Computed values

We ran PBEsol (partly with r2SCAN force constants) + T-matrix and Boltzmann transport on the Mg_Si defect in silicon (charge -2, defect conc. 1E20 cm-3, w/o free-carrier scattering) (remark: the same calculation in r2SCAN missed its lab check on dopants that give free carriers) and found that its lattice thermal conductivity κ_L at 300 K for a boundary mean free path of 20 nm is 11.2 W/m-K, its lattice thermal conductivity κ_L at 300 K for a boundary mean free path of 100 nm is 20.7 W/m-K and its lattice thermal conductivity κ_L at 300 K for a boundary mean free path of 1000 nm is 34.3 W/m-K.